First-principles data

r2SCAN+U gives ordered Na$_{0.5}$Li$_{0.5}$CaMnV$_{2}$P$_{3}$O$_{12}$ (C2/m) a net magnetic moment μ of 0.0 μ_B/atom.

r2SCAN predicts that Sr$_{3}$Rh$_{2}$ (R$\bar{3}$) has a net magnetic moment μ of 0.1 μ_B/atom.

r2SCAN gives CaFe$_{3}$Ni$_{2}$ (P6/mmm) a net magnetic moment μ of 1.6 μ_B/atom.

r2SCAN+rVV10 gives Cs$_{2}$AgBiBr$_{6}$ (Fm$\bar{3}$m) a net magnetic moment μ of 0.0 μ_B/atom.

PBEsol predicts that ScCuSb (P6$_{3}$mc) has a net magnetic moment μ of 0.0 μ_B/atom.

r2SCAN+rVV10 gives ZnSnSbAs (Cc) a net magnetic moment μ of 0.0 μ_B/atom.

r2SCAN predicts that Ba$_{3}$HfTi$_{2}$N$_{6}$ (C2/m) has a net magnetic moment μ of 0.0 μ_B/atom.

r2SCAN predicts that Na$_{3}$CuTa$_{3}$NbO$_{12}$ (R3) has a net magnetic moment μ of 0.0 μ_B/atom.